Calculated properties

compound	symmetry	method	remark	energy relative to the composition-weighted average of Fe4As2O11 and Fe4P2O11 in their P-1 forms [meV/atom]
Fe4AsPO11	P1	TM	not the ground state; doubtful: it includes the strain energy of another functional's geometry	3.886